[PBEsol] monoclinic ordered MgYRh2Sn0.5Si1.5 in Cm, No. 8: mean atomic volume = 17 A^3/atom